Calculated properties

a free film of body-centred tetragonal (P42/mnm) ZnO, with water at a chemical potential of -1.5 eV from a free molecule's energy at 0 K, from bulk and surface energies alone
functional: one-shot HSE06 on r2SCAN+rVV10 orbitals and geometries
remark: the same calculation in r2SCAN+rVV10 missed its lab check
thickness below which it is more stable than the wurtzite (P63mc) phase (at that phase's density): 2.0 nm